Relaxed structures from a DFT study of a Ga dangling bond (backed by two As and one O) near the interface of Al2O3 on cation-terminated In0.5Ga0.5As(001)

They can include metastable forms and reference structures, such as a clean host or a free molecule. Learned potentials proposed many of the starting structures, and made any amorphous part.

A reaction's end (Al58As48Ga28H2In28O98, charge -1, net moment 1 μB), relaxed in HSE06:
262
Lattice="11.849 0 0 0 11.7451 0 0.4268 0.5867 31.418" pbc="T T T"
In 0.468 0.111 0.046
In 6.594 5.524 0.013
Ga 9.136 3.125 0.069
O 7.893 10.597 0.11
Ga 2.664 3.385 0.313
In 11.395 6.606 0.301
In 6.163 0.057 0.449
Ga 2.913 9.17 0.851
Ga 8.956 9.268 0.881
As 7.627 1.855 1.65
As 4.284 4.886 1.565
As 10.228 4.72 1.686
As 1.645 1.687 1.827
As 7.464 7.535 1.776
As 1.494 7.519 1.856
As 10.53 10.812 1.88
As 4.424 10.654 2.002
In 5.873 3.364 3.005
In 11.881 3.247 3.136
Ga 8.985 0.398 3.218
Ga 8.835 6.137 3.234
Ga 2.997 6.101 3.251
In 5.996 9.02 3.328
In 0.052 9.171 3.331
Ga 2.997 0.384 3.384
As 4.455 1.86 4.697
As 10.288 1.865 4.721
As 1.612 4.662 4.712
As 7.487 4.661 4.683
As 4.301 7.635 4.745
As 10.276 7.615 4.691
As 7.61 10.603 4.675
As 1.676 10.586 4.805
In 6.006 0.319 6.14
Ga 8.939 9.114 6.145
In 11.874 0.347 6.162
Ga 3.023 3.245 6.166
Ga 8.893 3.264 6.176
In 5.951 6.173 6.157
In 11.89 6.173 6.158
Ga 3.017 9.116 6.243
As 1.654 1.782 7.645
As 10.287 4.716 7.644
As 7.559 7.654 7.627
As 10.303 10.582 7.629
As 7.571 1.772 7.666
As 4.376 4.708 7.653
As 1.63 7.635 7.666
As 4.411 10.605 7.652
Ga 3.021 0.31 9.099
Ga 8.95 0.296 9.103
In 11.895 3.246 9.101
In 5.98 3.252 9.117
Ga 3.015 6.17 9.101
Ga 8.936 6.192 9.088
In 5.98 9.117 9.113
In 11.882 9.117 9.106
As 4.388 1.776 10.58
As 10.327 1.753 10.587
As 1.633 4.732 10.574
As 7.588 4.732 10.58
As 4.4 7.611 10.579
As 10.315 7.624 10.588
As 1.635 10.588 10.564
As 7.59 10.569 10.585
In 6.028 0.338 12.03
Ga 3.007 3.26 12.001
Ga 8.971 3.262 12.016
Ga 2.986 9.075 11.975
Ga 8.94 9.076 12.037
In 11.915 0.291 12.079
In 6.019 6.186 12.084
In 11.916 6.182 12.087
As 4.384 10.538 13.367
As 1.638 1.846 13.497
As 7.612 1.839 13.5
As 4.397 4.686 13.493
As 10.301 10.519 13.509
As 10.348 4.674 13.554
As 7.635 7.618 13.59
As 1.649 7.675 13.56
Ga 3.063 0.301 14.76
Ga 8.98 0.325 14.9
Ga 3.041 6.15 14.939
In 5.976 9.174 14.898
In 5.956 3.227 15.003
In 11.924 3.255 15.104
Ga 9.007 6.095 15.07
In 11.799 9.03 15.066
As 1.596 10.729 16.226
As 4.511 1.494 16.334
As 7.461 10.778 16.32
As 4.499 7.591 16.378
As 10.369 1.624 16.497
As 7.628 4.569 16.528
As 1.766 4.73 16.498
As 10.392 7.457 16.68
Ga 2.9 9.076 17.412
Ga 8.767 9.12 17.503
Ga 3.082 2.928 17.634
In 6.408 6.469 17.798
In 0.414 0.523 18.018
Ga 8.869 2.85 18.008
O 1.54 8.016 18.164
In 6.106 0.408 18.276
In 0.505 6.208 18.312
O 7.387 8.174 18.391
O 1.637 2.137 18.585
O 7.869 1.504 18.926
O 4.356 3.34 18.947
H 9.626 3.751 19.026
O 2.849 10.026 19.096
O 8.784 10.16 19.127
O 3.406 6.025 19.523
O 4.376 0.705 19.592
Al 1.395 8.994 19.603
O 5.763 10.257 19.682
O 0.761 4.633 19.763
Al 4.61 4.84 19.797
O 6.095 5.838 19.785
Al 7.252 9.303 19.764
O 11.55 9.347 19.858
O 11.681 11.774 19.938
Al 1.192 2.967 20.074
Al 10.232 10.642 20.135
Al 4.082 10.793 20.147
O 11.83 6.961 20.467
Al 4.419 2.25 20.574
Al 8.06 1.472 20.747
O 11.507 2.504 20.808
O 6.321 2.204 20.893
Al 3.144 6.812 21.007
O 2.314 8.32 20.953
O 9.619 0.485 21.114
O 2.644 2.935 21.088
Al 0.504 5.516 21.248
O 7.24 8.205 21.191
Al 11.057 8.342 21.342
O 4.801 4.018 21.375
Al 6.244 6.708 21.357
O 9.634 9.534 21.411
O 8.617 3.091 21.493
Al 11.467 0.851 21.635
O 3.242 10.616 21.798
Al 10.345 3.282 21.937
Al 6.758 3.678 21.907
O 7.393 11.918 21.905
O 2.167 5.659 21.992
O 4.601 6.924 21.986
O 4.358 1.188 22.157
O 11.011 4.904 22.231
O 6.979 5.428 22.342
O 1.302 0.917 22.373
Al 3.115 4.08 22.438
O 9.948 7.384 22.464
Al 8.543 8.54 22.49
O 0.391 9.037 22.527
Al 2.206 9.246 22.474
Al 6.037 1.078 22.598
Al 9.03 11.472 22.795
Al 2.925 12.106 22.807
O 10.916 11.419 23.013
O 11.065 2.29 23.223
O 6.577 2.675 23.347
Al 10.335 6.029 23.492
O 1.654 3.737 23.603
O 2.933 8.09 23.628
O 4.207 4.749 23.693
O 8.592 9.944 23.66
Al 1.1 2.046 23.782
Al 3.854 6.552 23.812
O 7.651 7.666 23.819
Al 11.855 10.209 23.818
O 8.892 1.147 23.93
Al 7.338 5.966 24.028
O 1.84 10.317 24.062
O 9.005 5.151 24.207
O 2.852 1.283 24.342
O 11.81 6.343 24.437
O 6.226 12.181 24.355
Al 7.386 1.749 24.584
Al 1.24 5.094 24.731
O 5.321 6.792 24.748
Al 10.367 1.651 24.884
Al 8.217 8.915 25.091
Al 2.45 8.966 25.092
O 12.144 1.417 25.211
Al 5.09 4.663 25.244
O 6.855 4.766 25.222
O 11.071 9.531 25.233
O 2.685 5.927 25.252
O 6.394 9.521 25.386
O 9.528 7.531 25.529
O 10.303 3.334 25.745
Al 8.6 4.114 25.677
Al 11.457 7.751 25.705
Al 6.115 11.204 25.836
Al 3.743 1.464 25.875
O 4.676 3.025 25.95
Al 5.436 8.141 25.915
O 7.893 2.495 26.038
O 1.296 8.295 26.202
O 3.771 8.754 26.207
O 9.8 12.204 26.241
O 1.085 4.291 26.303
O 4.618 11.8 26.512
O 8.638 9.668 26.68
Al 10.332 10.476 26.701
Al 0.786 1.028 26.828
O 4.588 5.348 26.912
Al 2.669 5.095 27.029
Al 9.429 6.637 27.046
O 2.439 1.477 27.104
Al 11.465 3.65 27.078
O 11.192 6.566 27.058
O 6.629 7.447 27.071
O 12.138 11.155 27.053
O 8.804 5.014 27.206
O 6.987 12.03 27.177
Al 8.518 1.223 27.33
Al 2.643 8.085 27.596
Al 4.915 3.648 27.724
O 11.598 2.052 27.84
O 1.956 6.442 27.983
Al 7.664 8.809 28.03
Al 5.672 6.306 28.135
O 3.161 3.795 28.194
O 10.858 9.441 28.216
Al 5.456 12.092 28.343
O 6.359 4.569 28.424
O 4.211 7.548 28.379
O 8.907 7.45 28.449
O 6.088 9.676 28.434
O 4.953 2.075 28.452
O 8.922 2.607 28.458
Al 12.147 6.194 28.467
Al 0.394 10.412 28.62
Al 3.122 1.944 28.744
Al 8.114 4.158 28.658
O 11.796 4.476 28.671
O 1.993 9.519 28.675
O 9.269 12.007 28.789
O 3.756 11.881 29.115
Al 10.565 1.419 29.187
Al 5.226 8.53 29.434
Al 10.015 8.462 29.465
O 8.462 9.484 29.503
O 6.21 7.077 29.739
O 11.473 7.184 29.693
Al 3.061 10.463 29.748
O 11.771 11.772 29.7
Al 8.101 11.14 29.774
O 6.553 12.02 29.815
O 1.76 2.114 29.892
Al 0.675 3.512 30.014
O 8.521 4.672 30.297
O 10.934 2.646 30.552
O 4.194 9.356 30.577
H 4.126 3.295 30.756
O 1.483 4.645 31.062
O 10.428 8.786 31.198
O 2.165 10.792 31.22

A reaction's end (Al58As48Ga28H2In28O98, charge -1, net moment 1 μB), relaxed in HSE06:
262
Lattice="11.849 0 0 0 11.7451 0 0.4268 0.5867 31.418" pbc="T T T"
In 0.515 0.191 0.093
Ga 9.112 3.135 0.091
O 7.883 10.604 0.113
In 11.347 6.61 0.264
In 6.155 0.042 0.488
Ga 2.915 9.177 0.862
Ga 8.967 9.303 0.903
H 3.734 3.885 1.307
As 1.905 1.845 1.625
As 7.658 1.827 1.68
As 10.277 4.695 1.693
As 4.652 5.003 1.791
As 1.524 7.466 1.821
As 7.515 7.535 1.816
As 10.574 10.818 1.888
As 4.425 10.64 2.039
In 0.171 3.158 3.045
Ga 9.046 0.391 3.245
In 6.065 3.327 3.206
Ga 2.941 0.436 3.315
Ga 3.021 6.101 3.312
Ga 8.913 6.134 3.258
In 0.107 9.152 3.312
In 6.025 9.024 3.351
As 4.47 1.825 4.703
As 10.374 1.876 4.704
As 1.635 4.625 4.713
As 10.335 7.621 4.704
As 7.65 10.604 4.692
As 7.629 4.688 4.792
As 4.344 7.636 4.779
As 1.72 10.583 4.789
In 6.035 0.313 6.154
In 11.918 0.33 6.153
Ga 3.071 3.236 6.172
Ga 9.016 3.253 6.226
In 0.09 6.161 6.161
In 5.995 6.172 6.191
Ga 8.982 9.114 6.155
Ga 3.054 9.128 6.254
As 1.694 1.768 7.648
As 7.606 7.657 7.647
As 10.344 10.581 7.638
As 7.625 1.765 7.666
As 4.415 4.697 7.667
As 10.367 4.719 7.691
As 1.672 7.63 7.67
As 4.451 10.6 7.674
Ga 3.056 0.306 9.11
Ga 8.985 0.287 9.112
In 6.027 3.239 9.119
In 11.957 3.227 9.129
Ga 3.052 6.165 9.108
Ga 8.977 6.188 9.106
In 6.018 9.111 9.13
In 11.917 9.107 9.109
As 10.359 1.746 10.598
As 4.424 1.774 10.587
As 1.678 4.729 10.593
As 7.62 4.726 10.588
As 4.432 7.605 10.59
As 10.349 7.624 10.602
As 1.665 10.581 10.571
As 7.623 10.566 10.598
In 6.053 0.33 12.038
Ga 3.045 3.254 12.014
Ga 8.999 3.253 12.023
Ga 3.011 9.067 11.98
Ga 8.967 9.07 12.048
In 11.941 0.279 12.087
In 6.046 6.175 12.09
In 11.944 6.172 12.095
As 4.405 10.531 13.372
As 1.662 1.84 13.501
As 7.634 1.834 13.507
As 4.424 4.682 13.507
As 10.322 10.514 13.52
As 10.37 4.668 13.56
As 7.655 7.612 13.598
As 1.67 7.671 13.567
Ga 3.077 0.29 14.764
Ga 8.995 0.317 14.907
Ga 3.057 6.143 14.943
In 5.99 9.163 14.902
In 5.977 3.217 15.011
In 11.939 3.242 15.106
Ga 9.023 6.087 15.073
In 11.815 9.02 15.072
As 1.606 10.725 16.231
As 4.518 1.491 16.337
As 7.469 10.773 16.323
As 4.505 7.587 16.385
As 10.376 1.618 16.504
As 7.645 4.563 16.534
As 1.773 4.726 16.497
As 10.397 7.454 16.684
Ga 2.9 9.067 17.417
Ga 8.769 9.115 17.508
Ga 3.079 2.921 17.629
In 6.415 6.461 17.793
In 0.413 0.512 18.025
Ga 8.874 2.84 18.015
O 1.534 8.01 18.166
In 6.101 0.402 18.274
In 0.497 6.201 18.305
O 7.39 8.166 18.396
O 1.63 2.135 18.58
O 7.864 1.498 18.929
O 4.35 3.333 18.945
H 9.628 3.74 19.036
O 2.838 10.02 19.1
O 8.775 10.156 19.133
O 3.391 6.016 19.517
O 4.367 0.697 19.592
Al 1.379 8.991 19.601
O 5.751 10.248 19.679
O 0.748 4.635 19.763
Al 4.599 4.835 19.791
O 6.081 5.835 19.779
Al 7.243 9.299 19.764
O 11.534 9.344 19.859
O 11.668 11.772 19.947
Al 1.178 2.967 20.065
Al 10.221 10.642 20.137
Al 4.073 10.787 20.146
O 11.814 6.96 20.471
Al 4.406 2.243 20.568
Al 8.044 1.465 20.749
O 11.492 2.506 20.795
O 6.305 2.196 20.892
Al 3.125 6.81 20.996
O 2.295 8.317 20.953
O 9.604 0.48 21.121
O 2.63 2.932 21.078
Al 0.487 5.516 21.249
O 7.227 8.201 21.193
Al 6.228 6.705 21.349
Al 11.041 8.341 21.344
O 4.787 4.015 21.372
O 9.62 9.541 21.421
O 8.6 3.088 21.492
Al 11.446 0.857 21.645
O 3.231 10.61 21.799
Al 10.329 3.284 21.925
Al 6.742 3.671 21.904
O 7.371 11.905 21.901
O 2.153 5.66 21.993
O 4.583 6.924 21.978
O 4.339 1.187 22.157
O 10.998 4.902 22.24
O 6.959 5.424 22.334
O 1.289 0.91 22.369
Al 3.102 4.076 22.425
O 9.931 7.382 22.463
Al 8.526 8.535 22.494
O 0.373 9.035 22.53
Al 2.188 9.246 22.472
Al 6.018 1.069 22.596
Al 9.011 11.45 22.788
Al 2.91 12.098 22.805
O 10.897 11.417 23.035
O 11.047 2.261 23.192
O 6.558 2.668 23.343
Al 10.316 6.035 23.504
O 1.634 3.728 23.581
O 2.917 8.093 23.627
O 4.182 4.748 23.686
O 8.577 9.932 23.666
Al 1.085 2.039 23.772
Al 3.834 6.553 23.784
O 7.635 7.66 23.827
Al 11.835 10.197 23.829
O 8.858 1.127 23.92
Al 7.329 5.959 24.016
O 1.824 10.319 24.062
O 8.98 5.146 24.189
O 2.833 1.282 24.341
O 11.791 6.335 24.45
O 6.189 12.18 24.365
Al 7.361 1.738 24.582
Al 1.213 5.081 24.706
O 5.286 6.788 24.742
Al 10.341 1.613 24.847
Al 8.207 8.901 25.098
Al 2.441 8.972 25.092
O 12.122 1.424 25.203
Al 5.064 4.696 25.24
O 6.827 4.767 25.209
O 2.655 5.922 25.236
O 11.061 9.521 25.25
O 6.37 9.529 25.377
O 9.53 7.508 25.543
O 10.249 3.3 25.666
Al 8.561 4.111 25.657
Al 11.458 7.739 25.748
Al 3.721 1.482 25.869
Al 5.411 8.148 25.898
Al 6.086 11.205 25.857
O 7.853 2.493 26.034
O 4.632 3.054 25.97
O 1.298 8.3 26.208
O 3.756 8.762 26.213
O 9.778 12.197 26.235
O 1.069 4.26 26.272
O 4.593 11.832 26.535
O 8.612 9.666 26.677
Al 10.309 10.472 26.704
Al 0.768 1.022 26.815
O 4.559 5.369 26.91
Al 11.402 3.608 26.973
Al 2.632 5.124 26.967
O 2.411 1.523 27.096
Al 9.471 6.624 27.078
O 11.228 6.609 27.129
O 6.581 7.462 27.066
O 12.141 11.151 27.053
O 8.789 5.014 27.178
O 6.956 12.046 27.194
Al 8.494 1.222 27.326
Al 2.598 8.094 27.603
Al 4.902 3.676 27.725
O 11.576 2.037 27.824
O 1.935 6.422 27.995
Al 7.626 8.809 28.021
Al 5.645 6.328 28.143
O 3.13 3.872 28.233
O 10.811 9.499 28.235
O 8.881 2.598 28.445
O 6.349 4.588 28.413
O 8.869 7.459 28.44
O 4.167 7.566 28.4
O 6.046 9.709 28.402
Al 5.422 12.119 28.363
O 4.895 2.118 28.5
O 11.489 4.436 28.512
Al 8.114 4.164 28.636
Al 12.134 6.094 28.627
Al 12.218 10.436 28.639
Al 3.068 1.95 28.739
O 1.961 9.527 28.695
O 9.25 12.001 28.794
O 3.692 11.915 29.123
Al 10.548 1.401 29.187
Al 5.202 8.568 29.419
Al 9.975 8.485 29.461
O 8.403 9.486 29.503
O 6.214 7.133 29.716
O 11.379 7.244 29.673
O 11.805 11.822 29.716
Al 0.496 3.549 29.831
Al 3.024 10.481 29.767
Al 8.068 11.146 29.779
O 6.518 12.034 29.835
O 1.74 2.286 29.882
Ga 3.059 5.256 30.221
O 8.511 4.672 30.285
O 1.13 5.131 30.328
O 10.888 2.658 30.535
O 4.185 9.392 30.571
O 10.399 8.828 31.197
O 2.153 10.808 31.251
In 7.141 6.19 31.356
